Simulation summary

Task: estimate the DFT (r2SCAN) result for orthorhombic LuRhIn intermetallic [Pnma].
Answer: Lu-site V_zz 8.54 ×10²¹ V/m², (V_xx − V_yy)/V_zz at the Lu site 0.02, modulus of the lutetium nuclear quadrupole coupling e²Qq/h 721 MHz, highest zero-field quadrupole resonance frequency of the Lu nuclei 154 MHz, Rh-site V_zz 8.22 ×10²¹ V/m² and (V_xx − V_yy)/V_zz at the Rh site 0.64

Q: What does DFT (r2SCAN) give for monoclinic calcium rhodium antimonide (Ca2Rh2Sb) [C2/c]?
A: The C11 is 136 GPa, the C12 is 54.3 GPa, the C13 is 70.1 GPa, the C22 is 104 GPa, the C23 is 54.1 GPa and the C33 is 132 GPa.

Q: What does DFT (r2SCAN) give for orthorhombic manganese indium zirconium selenide (MnInZrSe3) [Cmcm]?
A: The Mn-site V_zz is -4.23 ×10²¹ V/m², the (V_xx − V_yy)/V_zz at the Mn site is 0.11, the modulus of the manganese nuclear quadrupole coupling e²Qq/h is 33.8 MHz, the highest zero-field quadrupole resonance frequency of the Mn nuclei is 10.1 MHz, the In-site V_zz is -2.05 ×10²¹ V/m² and the (V_xx − V_yy)/V_zz at the In site is 0.88.

Q: What does DFT (r2SCAN) give for Nb3Fe4B7 [Cmcm] (remark: metallic, and in good metals electrons carry most of the heat)?
A: The Pugh ratio (K/G) is 1.41, the longitudinal sound velocity is 8.54 km/s, the transverse speed of sound is 5.16 km/s, the average acoustic velocity is 5.70 km/s, the Θ_D is 804 K and the minimum lattice contribution to the thermal conductivity is 2.4 W m⁻¹ K⁻¹.